GeS7Sb4 in P-3m1
functional: r²SCANh
calculated band gap: 0.93 eV

La2O5Se2Sn2 in I4/mmm
functional: HSE06
calculated E_g (direct): 0.770 eV
median optical transition energy: 6.408 eV

β-Li3TaO4 in C2/c, -1% uniaxial strain along [001]
functional: r2SCAN
hole conductivity effective mass (directional harmonic mean): 1.835 m₀
strain energy per atom: 0.647 meV/atom
longitudinal stress in uniaxial tension (+) or compression (−): -1.816 GPa

AsGa2InNP in Cm
functional: MACE-MPA-0 (machine-learned potential)
volume per atom: 19.9 A^3/atom